Calculated properties

In2PSb (P1), Ge substituting for Sb (site 2 of 2), 1 in 9; PET-OMAD-S (machine-learned potential); substitution energy: 0.71 eV
CuBaSi (P213, #198), substitutional Cs impurity at the Ba site, site fraction 1/8; PBEsol; substitution energy: 1.71 eV
AgRh2Ba4 (I-42d, #122), substitutional Au impurity at the Ag site, site fraction 1/4; PBEsol; substitution energy: -0.95 eV
Zr4MgSe8 (C2/m, #12), substitutional Te impurity at the Se site (site 1 of 3), site fraction 1/16; r2SCAN; substitution energy: 0.90 eV
magnesium metasilicate ilmenite, substitutional Pd impurity at the Mg site, site fraction 1/8; r2SCAN+rVV10; substitution energy: 6.65 eV
GaIn3Cu4O8 (P2/m, #10), substitutional Cl impurity at the O site (site 3 of 4), site fraction 1/16; PBEsol; substitution energy: 2.76 eV
CdAs2 (cadmium diarsenide) (I4122, #98), substitutional In impurity at the As site, site fraction 1/16; PET-OMat-S (machine-learned potential); substitution energy: 0.99 eV
Pd2RuTa (P4/mmm, #123), substitutional Ni impurity at the Ru site, site fraction 1/8; LDA (remark: doubtful: it includes the strain energy of another functional's geometry); substitution energy: -0.36 eV
SnZn2Pt9 (P4/mmm, #123), substitutional Cu impurity at the Pt site (site 1 of 4), site fraction 1/18; TM (remark: doubtful: it includes the strain energy of another functional's geometry); substitution energy: 0.09 eV
rhombohedral BiFeO3 (R3c), Y substituting for Bi, 1 in 8; r2SCAN+rVV10 (remark: doubtful: it includes the strain energy of another functional's geometry); substitution energy: -6.24 eV
Ga8P3As4Sb (Pm, #6), substitutional Sn impurity at the As site (site 2 of 4), site fraction 1/8; PBEsol; substitution energy: 1.43 eV
AlIn6P3As4 (Cm, #8), substitutional S impurity at the As site (site 4 of 4), site fraction 1/12; HSE06; substitution energy: -1.34 eV
AlIn3As2Sb2 (Pmm2, #25), substitutional Sn impurity at the As site (next to 4 In), site fraction 1/8; optPBE-vdW (remark: doubtful: it includes the strain energy of another functional's geometry); substitution energy: 1.06 eV
Ni6V7 (R-3m, #166), substitutional Nb impurity at the vanadium site (6-fold site), site fraction 1/28; r2SCAN+rVV10; substitution energy: 0.71 eV
Sn6Cu3Au2Co (P3m1, #156), substitutional Cd impurity at the Cu site (next to 1 Co, 1 Cu and 6 Sn), site fraction 1/9; PBEsol; substitution energy: 0.43 eV
LiC2O2 (C2/m, #12), substitutional P impurity at the C site (site 2 of 2), site fraction 1/20; r2SCAN+D4; substitution energy: 0.82 eV
Mg2Zr3O8 (C2/m), Sb substituting for Zr (site 2 of 2), 1 in 6; SCAN (remark: doubtful: it includes the strain energy of another functional's geometry); substitution energy: 7.72 eV
TiW2Si2C5 (R3m, #160), substitutional In impurity at the Si site (site 2 of 2), site fraction 1/8; r2SCAN; substitution energy: 2.07 eV
RuLaSi2 (P21/m, #11), substitutional Pd impurity at the Ru site, site fraction 1/8; MACE-MPA-0 (machine-learned potential); substitution energy: 0.11 eV
Rh4TiCa2As3 (P-4m2, #115), substitutional P impurity at the As site (4-fold site), site fraction 1/9; r2SCAN; substitution energy: -0.31 eV
Sr2SnO4 (strontium orthostannate) (P42/ncm, #138), substitutional Fe impurity at the Sn site, site fraction 1/4; r2SCAN+rVV10; substitution energy: 1.42 eV
Na3Ca3AlP4 (P63mc), Si substituting for P (4-fold site), 1 in 16; r2SCAN; substitution energy: 2.81 eV
AuNa3O2 (P42/mnm, #136), substitutional Cd impurity at the Au site, site fraction 1/8; r2SCAN; substitution energy: 0.92 eV
chalcopyrite-type CuPN2, substitutional Al impurity at the Cu site, site fraction 1/8; r2SCAN (remark: doubtful); substitution energy: 2.76 eV